1. MoLaN₃ [P2₁/m]: r2SCAN formation energy per atom -1.07 eV/atom
2. Sc2V2O7 [C2/m]: r2SCAN formation energy per atom -3.20 eV/atom
3. Cu₂SiO₄ [I4̄2d]: HSE06 (remark: doubtful) formation energy per atom -1.53 eV/atom
4. Ta₂HfGe₂Si₄ [C222]: HSE06 (remark: doubtful: it includes the strain energy of another functional's geometry) formation energy per atom -0.46 eV/atom
5. SrLaIr4Ge4 [Cmmm]: PBEsol formation energy per atom -0.72 eV/atom
6. RbAlBr6 [P1]: r2SCAN formation energy per atom -1.33 eV/atom
7. Ge₉C₅ [R3m]: LDA (remark: doubtful: it includes the strain energy of another functional's geometry) formation energy per atom 0.47 eV/atom
8. AlIn₄N₅ [R3m]: LDA (remark: doubtful: it includes the strain energy of another functional's geometry) formation energy per atom -0.42 eV/atom
9. VLi₂CsO₄ [I4̄2m]: PBEsol formation energy per atom -2.21 eV/atom
10. CsClF₂ [C2/m]: PET-MAD-S 1.6+D3(BJ) (machine-learned potential) formation energy per atom -1.86 eV/atom
11. CsTlZrF6 [P312]: vdW-DF3-opt2 formation energy per atom -3.29 eV/atom
12. Cd₅STe₄ [I4̄]: PBEsol formation energy per atom -0.42 eV/atom